Computed values

Compound, System, Functional, Remark, "log10 of the forward rate per site in s⁻¹ at 250 °C, ignoring the reverse reaction"
a-SiO2 with a surface OH coverage of 4.1 per nm², "reaction O-H* + IiPr → O* and (IiPr·H)* (IiPr = 1,3-diisopropylimidazol-2-ylidene), 1.45 nm² cell, gas at 10 Pa", transition-state theory on ωB97M-V//r²SCAN+rVV10, r2SCAN+rVV10 missed its lab check on sticking probabilities; no saddle was found; one patch of a glass that a learned potential made; the reference surface relaxed to a lower form; the slab has a lower form, 4.3